DFT results

* silanol-terminated alpha-quartz SiO<sub>2</sub>(0001) (9.7 OH nm⁻², all geminal), ordered monolayer of the silanetriol C8H20O3Si (O-H* + R-Si(OH)3 → O-Si(OH)2R* + H2O, R = octyl), packing density 4.87 molecules/nm², 1 per supercell: rev-vdW-DF2 (remark: this kind of calculation missed its lab check; such changes were mostly too negative; the silanes aren't cross-linked) change in work function on coating (the step in the vacuum level, with no band bending) -0.97 eV
* reaction Mo(N(CH3)2)2(NH3)* → Mo(N(CH3)2)2* + NH3* on Mo/N-terminated β-Mo2N(001): harmonic transition-state theory on rev-vdW-DF2 (remark: this method missed its lab check on barriers) log10 of the forward rate constant in s⁻¹ (200 °C) 3.8, log10 of the forward rate constant in s⁻¹ (300 °C) 5.9, log10 of the forward rate constant in s⁻¹ (400 °C) 7.4
* non-crystalline InGaZnO<sub>4</sub> formed by cooling at 270 kelvin per picosecond, Ga atom (bonded to 4 O; 3.41 Å from the defect) at an O vacancy holding one H (charge +1; as H on metal; the missing O was bonded to 1 In, 1 Ga and 1 Zn; nearest metals Ga at 2.0 Å, In at 2.1 Å, Zn at 2.7 Å, In at 3.1 Å and Ga at 3.4 Å): DFT (r2SCAN) (remark: not checked against measurements; a learned potential made the glass; without the cell's charged background, about 0.2 eV higher per unit of positive charge; with the core hole its sign may differ) initial-state Ga 1s binding-energy shift (relative to its element's mean in the defect-free film) -0.07 eV, initial-state Ga 1s binding-energy shift (relative to the same atom without the defect) 0.07 eV
* amorphous mixed oxide of indium, gallium and zinc in the atomic proportions 2:2:1, In atom (with a share of the trapped electrons; neighbours O at 2.13, 2.15, 2.16 and 2.44 Å; nearest metal Ga at 2.69 Å; 3.5 Å from the defect) at interstitial H (charge -1; as a hydroxyl; nearest metals Zn at 2.5 Å, In at 2.6 Å, In at 2.6 Å, Zn at 2.9 Å and Ga at 3.0 Å): LAK ΔSCF on r2SCAN geometries (remark: not checked against measurements; a learned potential made the glass; metals trap two of the electrons, and in HSE06 such forms are almost never as stable as charge +1; includes a lasting rearrangement of the glass; without the cell's charged background, about 0.2 eV higher per unit of positive charge) core-level In 3d binding-energy shift (relative to its element's mean in the defect-free film) -0.44 eV
* amorphous TiO<sub>2</sub> with 4.1 OH per 100 Å² of surface, H2O adsorbed on a full inhibitor layer of 3-hexyne (bound by hexyne + H* → C6H11*; 2.7 per nm²), simulation cell cross-section 1.46 nm²: transition-state theory on ωB97M-V//r2SCAN+rVV10 (remark: r2SCAN+rVV10 missed its lab check on layers' densities and losses; one patch of a glass that a learned potential made) Arrhenius activation energy of molecular desorption (250 °C) 0.73 eV, log10 of the rate constant of molecular desorption in s⁻¹ (150 °C) 7.5, log10 of the rate constant of molecular desorption in s⁻¹ (250 °C) 9.2, log10 of the rate constant of molecular desorption in s⁻¹ (350 °C) 10.3, log10 of the rate constant of molecular desorption in s⁻¹ (450 °C) 11.1
* Si(111) with one H bonded to every outermost Si atom, etch step (*Si)3SiH + HF(g) + NH3(g) → (*Si)3SiF + H2(g) + NH3(g) (HF replacing H, with NH3 as the proton's relay), 1.15 nm^2 surface supercell: r2SCAN+rVV10 lower bound on the transition state's imaginary frequency 239 cm-1
* w-aluminum nitride, O interstitial defect, charge state +1, 1 unpaired electron, free-carrier scattering neglected, defect concentration 1 × 10²⁰ cm⁻³: PBEsol (partly with r2SCAN force constants) + T-matrix and Boltzmann transport (remark: the same calculation in r2SCAN missed its lab check on dopants that give free carriers; the defect's scattering is probably a little low; leaves out scattering by the defect's spin or reorientation) lattice thermal conductivity at 300 K (perpendicular to c) 160 W/(m K), lattice thermal conductivity at 300 K (along c) 149 W/(m K)
* aqueous SiH<sub>3</sub>-NHSiH<sub>3</sub> + H2O reaction (Si–N cleavage, cluster model of hydrogen-rich nitride or polysilazane), neat H₂O, associative path, 3 added explicit H₂O: ωB97M-V/C-PCM//B3LYP-D4 (remark: this method missed its lab check; the change with temperature is unreliable; ωB97M-V's Si-N barriers are far below those from measured etch rates) log10 of the Eyring rate per bond in s⁻¹ (80 °C, in pure water) -3.6, log10 of the Eyring rate per bond in s⁻¹ (160 °C, in pure water) -2.0
* initially clean Al(110) after adsorption of 17.8 Cl atoms per nm², reaction HCl(g) → Cl(surface) + 1/2 H2(g), 0.90 nm^2 surface supercell: r2SCAN+rVV10 (remark: this method missed its lab check; a rebuilt layer, which a real surface needn't reach) mean reaction energy (from zero up to this coverage) -1.40 eV
* gaseous PdH(acac), name: (acetylacetonato)hydridopalladium: binary-encounter-Bethe (BEB) theory on Hartree-Fock orbitals with an ωB97M-V threshold (remark: not checked against measurements; Hartree-Fock's electronic state may differ from DFT's) electron-impact ionization rate coefficient (Maxwellian electrons, kT = 2 eV) 4.5e-16 m³/s, electron-impact ionization rate coefficient (Maxwellian electrons, kT = 3 eV) 3.4e-15 m³/s, electron-impact ionization rate coefficient (Maxwellian electrons, kT = 5 eV) 2.2e-14 m³/s, electron-impact ionization rate coefficient (Maxwellian electrons, kT = 10 eV) 1.2e-13 m³/s
* H-covered 4H-SiC(0001), reaction SiH3(g) + H* → SiH4(g) (abstraction by a radical) at a surface Si atom, 0.98 nm² cell: HSE06-D3(BJ)//r2SCAN+rVV10 with a CCSD(T) cluster correction (remark: r2SCAN+rVV10 missed its lab check on barriers; a barrierless path may exist) activation barrier (from the adsorbed state) 0.38 eV, transition-state energy (relative to the separated reactants) 0.17 eV, reverse barrier (from the adsorbed products) 0.31 eV, overall barrier (largest rise from any state to a later one, desorption included) 0.38 eV
* the aqueous cleavage of the Si-O bond of Si(OH)3-OSiF3 (a cluster model of SiO2) by acid hydrolysis with H3O⁺, 3 further explicit waters, etchant at 1 mol/L, associative path: LC-ωPBE-D3(BJ)/SMD//B3LYP-D4 (remark: this method missed its lab check; probably too high, as the hydronium must stay beside the bond) Gibbs energy of the reactant complex relative to the separated reactants (25 °C) 32.0 kJ/mol, Gibbs energy of the first transition state relative to the separated reactants (Si-O forms, 25 °C) 69.3 kJ/mol, Gibbs energy of the intermediate relative to the separated reactants (adduct, 25 °C) 66.5 kJ/mol, Gibbs energy of the second transition state relative to the separated reactants (Si-O breaks and H transfer, 25 °C) 79.7 kJ/mol, Gibbs energy of the product complex relative to the separated reactants (25 °C) 51.1 kJ/mol
* gaseous NSi2H6, name: disilylaminyl radical: binary-encounter-Bethe (BEB) theory on Hartree-Fock orbitals with an ωB97M-V threshold (remark: not checked against measurements) total electron-impact ionization cross section at 70 eV 9.72 Å², total electron-impact ionization cross section at 100 eV 9.25 Å², total electron-impact ionization cross section at 200 eV 7.07 Å², total electron-impact ionization cross section at 500 eV 4.02 Å², total electron-impact ionization cross section at 1000 eV 2.40 Å²
* an adlayer of HCOO on Rh(111), 1.01 nm² cell: optB88-vdW//rev-vdW-DF2 (remark: at best metastable in rev-vdW-DF2; a forced packing, past saturation) mean formation energy per adsorbate (10.9 per nm², against H2O(g), CH4(g) and H2(g)) 2.06 eV, mean formation energy per adsorbate (11.9 per nm², against H2O(g), CH4(g) and H2(g)) 2.46 eV
* reaction Ir(acac)(CO)2* + O* → Ir(CO)2* + CH3C(O)2CHC(CH3)O* on Ir(211), acac: acetylacetonate: harmonic transition-state theory on RPBE//rev-vdW-DF2 (remark: the saddle is only one stage's, and another may be higher; DFT didn't follow the whole path; the saddle is mainly another motion than the bond's breaking) log10 of the forward rate constant in s⁻¹ (200 °C, per site at unit coverages) -14.7, log10 of the forward rate constant in s⁻¹ (300 °C, per site at unit coverages) -10.2, log10 of the forward rate constant in s⁻¹ (400 °C, per site at unit coverages) -7.0, log10 of the backward rate constant in s⁻¹ (300 °C, per site at unit coverages) -5.1
* HfN in Fm-3m, Ta migration by the vacancy mechanism, on Hf's site, paired with a vacancy of Hf, rich limits set by the pure elements or spontaneous vacancies, ignoring other compounds: DFT (r2SCAN) (remark: this method missed its lab check; diffusion in real samples may be far faster) activation energy of diffusion with equilibrium vacancies (Hf-rich) 5.39 eV, activation energy of diffusion with equilibrium vacancies (N-rich) 4.51 eV
* gas-phase dissociation Mo(CO)2(PMe3) → Mo(CO)(PMe3) + CO: PBE0-D3(BJ)//ωB97X-D3(BJ) (remark: not checked against measurements) bond dissociation energy at 0 K 2.72 eV
* gas-phase dissociation ZnEt(NEt2) → ZnEt + NEt2: ωB97M-V//ωB97X-D3(BJ) (remark: not checked against measurements) bond dissociation energy at 0 K 3.01 eV
* SiClCH3 adsorbed on the Ni (111) facet: rev-vdW-DF2 net Bader charge on the adsorbate 0.35 e, work function change on adsorption (one adsorbate per 0.85 nm²) -0.54 eV, highest harmonic wavenumber of the adsorbate 3031 cm-1
* Pd<sub>2</sub>Nb in Immm, (011) single crystal, transport along [100], fully diffuse surface scattering (p = 0): r2SCAN + a Boltzmann size-effect model (remark: not checked against measurements; its bulk resistivity comes from a calculation that missed its lab check) thin-film resistivity at 295 K (5 nm thick) 15.4 μΩ cm, thin-film resistivity at 295 K (10 nm thick) 12.4 μΩ cm, thin-film resistivity at 295 K (20 nm thick) 10.9 μΩ cm
* H-terminated InP(001)-(2×2), reaction AsH3(g) + H* → AsH2* + H2(g) (exchange with a surface group; the molecule's H atom bonds to the surface group's H atom, and the rest of the molecule stays on the surface) at a surface P atom, one hydrogen bonded to each dimer, in-plane cell area 1.39 nm²: RPBE//r2SCAN+rVV10 (remark: not checked against measurements) adsorption energy before reaction (negative if bound) 0.14 eV, reaction energy (from the separated reactants to the separated products) 0.53 eV, reaction energy (from the separated reactants to the adsorbed products, before desorption) 0.58 eV, desorption energy of the gaseous product -0.05 eV
* an O vacancy near the interface of orthorhombic Hf0.5Zr0.5O2(100) on amorphous Al2O3, 0.0 Å into the amorphous Al2O3 from interface 1, at a site bonded to 2 Al + 1 Hf + 1 Zr: hybrid DFT (HSE06) (remark: one site in one model; a lower structure may be missing; this method missed its lab check; includes rebonding) vertical level above valence band of orthorhombic Hf0.5Zr0.5O2 (charge +2 to +1) 5.62 eV, relaxation energy after the vertical transition (charge +2 to +1) 1.39 eV, vertical level above valence band of orthorhombic Hf0.5Zr0.5O2 (charge +1 to +2) 2.78 eV, relaxation energy after the vertical transition (charge +1 to +2) 1.45 eV, mass-weighted displacement ΔQ between the charge states (+2/+1) 7.8 amu^½ Å
* oxygen vacancy near the a-HfO<sub>2</sub>/a-InGa<sub>3</sub>Zn<sub>2</sub>O<sub>8</sub> interface, 2.0 Å into the amorphous HfO2 from interface 2, total charge +2, reaction: H in the O vacancy + H on a nearby anion → the vacancy + H2: DFT (r2SCAN) (remark: one path at one site in one model; not checked against measurements) reverse barrier 0.10 eV
* SiH<sub>4</sub> on β-Si<sub>3</sub>N<sub>4</sub>(0001) (6.0 Cl/nm², 6.0 NH/nm²), molecular adsorbate, areal density 0.67 nm⁻²: r2SCAN+rVV10 deformation energy of the surface 0.00 eV, deformation energy of the adsorbate 0.00 eV, interaction energy of the deformed adsorbate and surface -0.14 eV, nonlocal dispersion term of the adsorption energy -0.11 eV, zero-point energy change on adsorption 0.03 eV, highest harmonic wavenumber of the adsorbate 2242 cm-1